Simulation summary

Calculations on the reaction O-H* + Hf(MeCp)2Me(OMe) → O-Hf(MeCp)2Me* + MeOH (Hf(MeCp)2Me(OMe) = methoxo(methyl)bis(methylcyclopentadienyl)hafnium) at a full inhibitor layer of butylphosphonic acid (bound by BuPO3H2 + OH* → PC4H10O3* + H2O; 3.4 per nm²) on amorphous SiO2 with 4.1 OH/nm² (surface cell area 1.45 nm², p = 10 Pa) with transition-state theory on HSE06-D3(BJ)//r²SCAN+rVV10 (remark: not checked against measurements; a higher saddle may lie on the way; a spectator ligand has slipped on or left its metal; an unconfirmed saddle; one patch of a glass that a learned potential made; the separated products may be too high; the slab has a lower form; with estimated vibrations) yield a log10 of the net rate per site in s⁻¹, ignoring competing reactions (150 °C) of -34.8, a log10 of the net rate per site in s⁻¹, ignoring competing reactions (250 °C) of -29.1 and a log10 of the net rate per site in s⁻¹, ignoring competing reactions (350 °C) of -25.2.
Calculations on the gas-phase dissociation nPrNH2 → CH3CH2CH2NH + H (parent molecule: propylamine) with r²SCAN-D4//ωB97X-D3(BJ) (remark: not checked against measurements) yield a bond dissociation energy at 0 K of 3.97 eV.
Calculations on wurtzite AlN with Zn on 8.33% of the cation sites and Si on 8.33% of the cation sites ((0001) film at -1% biaxial strain, one quasi-random Al40Zn4Si4N48 cell) with LDA (remark: not checked against measurements) yield a longitudinal sound speed along c at open circuit of 10.72 km/s.
With transition-state theory on r²SCAN+rVV10, we obtain for the reaction Si(nPr)(OMe)3 → Si(nPr)(OMe)2* + OMe* (Si(nPr)(OMe)3 = trimethoxy(propyl)silane) on clean Mo(110) (surface cell area 1.12 nm², p = 10 Pa) (remark: this method missed its lab check on sticking probabilities; a lower path may exist) a log10 of the reverse rate constant in s⁻¹ (250 °C) of 4.8 and a log10 of the reaction probability per collision (250 °C) of 0.0.